Simulation summary

Task: estimate the DFT-r2SCAN result for B at the Cu position in stannite Cu₂CdSiTe₄ (I4̄2m, tetragonal) (substitution level 1/8).
Answer: substitution energy 4.1 eV

Q: What does DFT-HSE06 give for a neutral F vacancy (site 2 of 4) in monoclinic BaFe₂F₈ (C2, monoclinic) (33 atoms/cell)?
A: The computed largest E_g near the Fermi energy is 1.784 eV, the computed gap between the highest occupied and lowest unoccupied levels is 0.134 eV, the net μ_spin per cell is 1 Bohr magnetons and the maximum local spin moment is 4.223 Bohr magnetons.